DFT results

compound; space group; system; theory; remark; result
monoclinic ordered Mo0.5W0.5Au5; C2/m, no. 12; -; r2SCAN+D3(BJ); -; "density of states N(E) averaged over approximately E_F ± 0.4 eV 0.491 states/eV per atom; electron spin polarization in an energy window around E_F 10.57 %; maximum atom-resolved spin moment 2.528 μB"
hexagonal YBC; P-6m2, no. 187; -; LDA; -; density of states N(E) averaged over approximately E_F ± 0.4 eV 0.131 states/eV per atom
orthorhombic BiCo2Mn; Immm, no. 71; -; HSE12s; -; "density of states N(E) averaged over approximately E_F ± 0.4 eV 0.410 states/eV per atom; electron spin polarization in an energy window around E_F -21.86 %; maximum atom-resolved spin moment 4.507 μB"
orthorhombic ordered ZrZnAl1.5In0.5; Fmmm, no. 69; -; LDA; -; density of states N(E) averaged over approximately E_F ± 0.4 eV 0.268 states/eV per atom
tetragonal AgCuCa10; I4/mmm, no. 139; (110) in-plane biaxial strain of +1.2%; r2SCAN+rVV10; -; "density of states N(E) averaged over approximately E_F ± 0.4 eV 0.975 states/eV per atom; ΔE vs. the undeformed cell 1.623 meV per atom; mean in-plane stress σ_∥ (positive = tensile) 0.571 GPa"
cubic Co4RhNb; F-43m, no. 216; -; LDA; -; "density of states N(E) averaged over approximately E_F ± 0.4 eV 1.569 states/eV per atom; electron spin polarization in an energy window around E_F -34.92 %; maximum atom-resolved spin moment 0.868 μB"
tetragonal CoMnSi2; P4/mmm, no. 123; -; HSE06; -; density of states N(E) averaged over approximately E_F ± 0.4 eV 0.160 states/eV per atom
triclinic PbGeSi; P-1, no. 2; -; HSE06; -; density of states N(E) averaged over approximately E_F ± 0.4 eV 0.063 states/eV per atom
trigonal ordered Pb2HgSe2.5Te0.5; P-3m1, no. 164; -; LDA; -; density of states N(E) averaged over approximately E_F ± 0.4 eV 0.237 states/eV per atom
Mg2LaYSc2Pt4; C222; -; r2SCAN+SOC; -; "density of states N(E) averaged over approximately E_F ± 0.4 eV 0.630 states/eV per atom; enthalpy of mixing ΔH_mix from the I-4m2 end members MgLaScPt2 and MgYScPt2 -0.092 meV per atom"
HfZrSn2Te8; I-4m2; -; GAM; -; density of states N(E) averaged over approximately E_F ± 0.4 eV 0.492 states/eV per atom
Zr8Pt2AgAu; I4/mmm; -0.8% biaxial strain in the (100) plane; HSE06; -; "density of states N(E) averaged over approximately E_F ± 0.4 eV 0.459 states/eV per atom; ΔE vs. the undeformed cell 1.547 meV per atom; mean in-plane stress σ_∥ (positive = tensile) -1.528 GPa"
monoclinic Ir3Ru2NiSc6; C2/m, no. 12; -; mBEEF; -; density of states N(E) averaged over approximately E_F ± 0.4 eV 0.340 states/eV per atom
rhombohedral Pd4SrO8; R-3m, no. 166; -; r2SCAN+rVV10; -; density of states N(E) averaged over approximately E_F ± 0.4 eV 0.792 states/eV per atom
orthorhombic ordered Al0.625In0.375; Amm2, no. 38; -; HSE06; -; "density of states N(E) averaged over approximately E_F ± 0.4 eV 0.382 states/eV per atom; Γ-point frequency of the computational cell's topmost phonon branch 314.3 cm⁻¹"
tetragonal Sn4AuCo; P4/mmm, no. 123; -; AM05; -; density of states N(E) averaged over approximately E_F ± 0.4 eV 0.513 states/eV per atom
triclinic ordered Sr2Mg0.5Zn0.5AlIn2; P1, no. 1; -; r2SCAN; -; "density of states N(E) averaged over approximately E_F ± 0.4 eV 0.374 states/eV per atom; Γ-point frequency of the computational cell's topmost phonon branch 245.2 cm⁻¹; enthalpy of mixing ΔH_mix from the Cm end members Sr2MgAlIn2 and Sr2ZnAlIn2 3.151 meV per atom"
orthorhombic ZnVNb4; Amm2, no. 38; -; OFR2; -; density of states N(E) averaged over approximately E_F ± 0.4 eV 1.099 states/eV per atom
triclinic PbSn3Ge4Si4; P1, no. 1; -; vdW-DF2; -; density of states N(E) averaged over approximately E_F ± 0.4 eV 0.067 states/eV per atom
trigonal Sn3WS6Te2; P3m1, no. 156; -; MS0; -; density of states N(E) averaged over approximately E_F ± 0.4 eV 0.192 states/eV per atom
tetragonal Al6Cu2Ru3Fe; I4mm, no. 107; -; HSE06; -; density of states N(E) averaged over approximately E_F ± 0.4 eV 0.227 states/eV per atom
tetragonal ordered Hf0.5Zr0.5RuSb; P-4m2, no. 115; -; r2SCAN; -; "density of states N(E) averaged over approximately E_F ± 0.4 eV 1.028 states/eV per atom; Γ-point frequency of the computational cell's topmost phonon branch 202.8 cm⁻¹; enthalpy of mixing ΔH_mix from the F-43m end members HfRuSb and ZrRuSb -0.301 meV per atom"
orthorhombic Ag2PtCo3Sc2; Fmmm, no. 69; -; LDA; -; "density of states N(E) averaged over approximately E_F ± 0.4 eV 0.977 states/eV per atom; electron spin polarization in an energy window around E_F -76.72 %; maximum atom-resolved spin moment 1.057 μB"
ScAl3; R-3m; on the lattice of YAl3; r2SCAN; -; density of states N(E) averaged over approximately E_F ± 0.4 eV 0.372 states/eV per atom
MnCoAl4; P4/mmm; -; LDA; -; "density of states N(E) averaged over approximately E_F ± 0.4 eV 0.574 states/eV per atom; electron spin polarization in an energy window around E_F -42.29 %; maximum atom-resolved spin moment 0.770 μB"
omega-phase Nb; -; -; LDA; -; density of states N(E) averaged over approximately E_F ± 0.4 eV 0.957 states/eV per atom
orthorhombic IrTaZrSi2; F222, no. 22; -; LDA; -; density of states N(E) averaged over approximately E_F ± 0.4 eV 0.856 states/eV per atom
trigonal ZrV4S5Se5; P3m1, no. 156; -; rVV10; -; "density of states N(E) averaged over approximately E_F ± 0.4 eV 0.680 states/eV per atom; electron spin polarization in an energy window around E_F 57.55 %; maximum atom-resolved spin moment 1.119 μB"
orthorhombic Zn3AuLa2; Pmm2, no. 25; -; HSE03; -; density of states N(E) averaged over approximately E_F ± 0.4 eV 0.742 states/eV per atom
Fe4SiGe3; Im-3m; -; HSE06; doubtful; density of states N(E) averaged over approximately E_F ± 0.4 eV 0.111 states/eV per atom
AuInPd; F-43m; -; PBEsol; -; "density of states N(E) averaged over approximately E_F ± 0.4 eV 0.449 states/eV per atom; Γ-point frequency of the computational cell's topmost phonon branch 173.2 cm⁻¹"
monoclinic Cu3RhAg; P2/m, no. 10; -; PBEsol; -; "density of states N(E) averaged over approximately E_F ± 0.4 eV 0.664 states/eV per atom; Γ-point frequency of the computational cell's topmost phonon branch 265.6 cm⁻¹; enthalpy of mixing ΔH_mix from the R-3m end members Rh2Cu3 and Ag2Cu3 89.86 meV per atom"